Sn3Ge5C2 (space group Imm2) / r²SCAN / average volume per atom 21.2 A^3/atom
trigonal PbVAsO$_{6}$ (space group P312, #149) / r2SCAN+rVV10 / average volume per atom 12.6 A^3/atom
monoclinic Ag$_{2}$BrCl$_{3}$ (space group Pm, #6), nanosheet, layer count 3 / HSE06+D3(BJ) / DOS near E$_{F}$ (about ±0.2 eV) 0.684 states/eV per atom
4H-tin(IV) sulfide, tellurium replacing sulfur (site 2 of 2), sublattice concentration 1/16 / MS1 (remark: doubtful: it includes the strain energy of another functional's geometry) / substitution energy 0.78 eV